DFT results

| Formula | Symmetry | measured | Method | Remark | Result |
|---|---|---|---|---|---|
| Mg2CdAs2 | I41/acd, tetragonal | - | r2SCAN meta-GGA | - | κph,a (300 K, r2SCAN BTE) 1.45 W m⁻¹ K⁻¹; κph(300 K) parallel to b from the Peierls–Boltzmann equation at the r²SCAN level 1.45 W m⁻¹ K⁻¹; lattice thermal conductivity along the c axis at room temperature (BTE, r2SCAN) 1.24 W m⁻¹ K⁻¹; phonon MFP at 50% of cumulative κL at room temperature from the Boltzmann transport equation with r2SCAN 111.7 nm; mean κ_lat at room temperature with no phonon–isotope scattering (r2SCAN phonon BTE) 1.39 W m⁻¹ K⁻¹; 4ph scattering rate Γ_4ph normalised by the total rate for heat-carrying modes at room temperature (BTE with r2SCAN force constants) 9.9 % |
| Sc3GaO6 | R-3, rhombohedral | - | r2SCAN meta-GGA | - | κph,a (300 K, r2SCAN BTE) 13.08 W m⁻¹ K⁻¹; κph(300 K) parallel to b from the Peierls–Boltzmann equation at the r²SCAN level 13.08 W m⁻¹ K⁻¹; lattice thermal conductivity along the c axis at room temperature (BTE, r2SCAN) 12.03 W m⁻¹ K⁻¹; phonon MFP at 50% of cumulative κL at room temperature from the Boltzmann transport equation with r2SCAN 63.5 nm; mean κ_lat at room temperature with no phonon–isotope scattering (r2SCAN phonon BTE) 12.76 W m⁻¹ K⁻¹; 4ph scattering rate Γ_4ph normalised by the total rate for heat-carrying modes at room temperature (BTE with r2SCAN force constants) 2.4 % |
| TlAl3Te5 | P213, cubic | - | r2SCAN meta-GGA | - | κph,a (300 K, r2SCAN BTE) 0.52 W m⁻¹ K⁻¹; κph(300 K) parallel to b from the Peierls–Boltzmann equation at the r²SCAN level 0.52 W m⁻¹ K⁻¹; lattice thermal conductivity along the c axis at room temperature (BTE, r2SCAN) 0.52 W m⁻¹ K⁻¹; phonon MFP at 50% of cumulative κL at room temperature from the Boltzmann transport equation with r2SCAN 27.5 nm; mean κ_lat at room temperature with no phonon–isotope scattering (r2SCAN phonon BTE) 0.53 W m⁻¹ K⁻¹; 4ph scattering rate Γ_4ph normalised by the total rate for heat-carrying modes at room temperature (BTE with r2SCAN force constants) 10.3 % |
| BaSr5O6 | C2/m, monoclinic | - | r2SCAN meta-GGA | - | κph,a (300 K, r2SCAN BTE) 4.91 W m⁻¹ K⁻¹; κph(300 K) parallel to b from the Peierls–Boltzmann equation at the r²SCAN level 4.74 W m⁻¹ K⁻¹; lattice thermal conductivity along the c axis at room temperature (BTE, r2SCAN) 4.92 W m⁻¹ K⁻¹; phonon MFP at 50% of cumulative κL at room temperature from the Boltzmann transport equation with r2SCAN 55.4 nm; mean κ_lat at room temperature with no phonon–isotope scattering (r2SCAN phonon BTE) 4.84 W m⁻¹ K⁻¹; 4ph scattering rate Γ_4ph normalised by the total rate for heat-carrying modes at room temperature (BTE with r2SCAN force constants) 8.4 % |
| tellurobismuthite (Bi2Te3) | - | thermal conductivity = 1.45 W/(m K) (single crystal, in the basal plane), thermal conductivity = 1.01 W/(m K) (single crystal, along c, lattice part) | r2SCAN+rVV10 | - | κph,a (300 K, r2SCAN BTE) 2.20 W m⁻¹ K⁻¹; κph(300 K) parallel to b from the Peierls–Boltzmann equation at the r²SCAN level 2.20 W m⁻¹ K⁻¹; lattice thermal conductivity along the c axis at room temperature (BTE, r2SCAN) 0.74 W m⁻¹ K⁻¹; phonon MFP at 50% of cumulative κL at room temperature from the Boltzmann transport equation with r2SCAN 23.4 nm; mean κ_lat at room temperature with no phonon–isotope scattering (r2SCAN phonon BTE) 1.73 W m⁻¹ K⁻¹; 4ph scattering rate Γ_4ph normalised by the total rate for heat-carrying modes at room temperature (BTE with r2SCAN force constants) 8.9 % |
| MgGa2SiN4 | I-42m | - | r2SCAN meta-GGA | - | κph,a (300 K, r2SCAN BTE) 89.00 W m⁻¹ K⁻¹; κph(300 K) parallel to b from the Peierls–Boltzmann equation at the r²SCAN level 89.00 W m⁻¹ K⁻¹; lattice thermal conductivity along the c axis at room temperature (BTE, r2SCAN) 80.95 W m⁻¹ K⁻¹; phonon MFP at 50% of cumulative κL at room temperature from the Boltzmann transport equation with r2SCAN 297.0 nm; mean κ_lat at room temperature with no phonon–isotope scattering (r2SCAN phonon BTE) 92.23 W m⁻¹ K⁻¹; 4ph scattering rate Γ_4ph normalised by the total rate for heat-carrying modes at room temperature (BTE with r2SCAN force constants) 2.0 % |
| Cs4Mg3Br4Cl6 | I4/mmm, tetragonal | - | r2SCAN meta-GGA | - | κph,a (300 K, r2SCAN BTE) 1.45 W m⁻¹ K⁻¹; κph(300 K) parallel to b from the Peierls–Boltzmann equation at the r²SCAN level 1.45 W m⁻¹ K⁻¹; lattice thermal conductivity along the c axis at room temperature (BTE, r2SCAN) 0.51 W m⁻¹ K⁻¹; phonon MFP at 50% of cumulative κL at room temperature from the Boltzmann transport equation with r2SCAN 5.8 nm; mean κ_lat at room temperature with no phonon–isotope scattering (r2SCAN phonon BTE) 1.14 W m⁻¹ K⁻¹; 4ph scattering rate Γ_4ph normalised by the total rate for heat-carrying modes at room temperature (BTE with r2SCAN force constants) 13.6 % |
| NiGeS | Pbca, orthorhombic | - | r2SCAN+rVV10 | without scattering by electrons | κph,a (300 K, r2SCAN BTE) 16.76 W m⁻¹ K⁻¹; κph(300 K) parallel to b from the Peierls–Boltzmann equation at the r²SCAN level 15.02 W m⁻¹ K⁻¹; lattice thermal conductivity along the c axis at room temperature (BTE, r2SCAN) 13.31 W m⁻¹ K⁻¹; mean κ_lat at room temperature with no phonon–isotope scattering (r2SCAN phonon BTE) 15.86 W m⁻¹ K⁻¹; LTC in the direction of easiest heat flow at room temperature from the phonon Boltzmann equation at the r2SCAN level 16.76 W m⁻¹ K⁻¹ |